Calculated properties

Task: estimate the DFT-HSE06 result for a Sr atom occupying a Hf lattice site in hafnium dioxide (Pca2_1, no. 29) (N↑ − N↓ equivalent to 2 μB at q = +2 and 1 μB at q = +1, higher-lying local minimum at q = +1) (remark: the same atoms are lower as another defect; from an extrapolated curve; such values missed their lab check).
Answer: relaxation energy (charge +2, from the geometry of charge +1) 1.16 eV and Huang Rhys factor (charge +2, from the geometry of charge +1) 34

Q: What does DD-r2SCAN give for B on Si's site next to P on Si's site in α-quartz SiO2 (P3221) (net spin 1 μB at charge +1 and 0 μB at charge 0, in a metastable form at charge 0) (remark: such values missed their lab check)?
A: The relaxation energy (charge +1, from the geometry of charge 0) is 1.66 eV, the Huang Rhys factor (charge +1, from the geometry of charge 0) is 44, the effective phonon energy (charge +1, along the +1/0 configuration coordinate) is 32 meV, the relaxation energy (charge 0, from the geometry of charge +1) is 3.28 eV, the Huang Rhys factor (charge 0, from the geometry of charge +1) is 38 and the effective phonon energy (charge 0, along the +1/0 configuration coordinate) is 84 meV.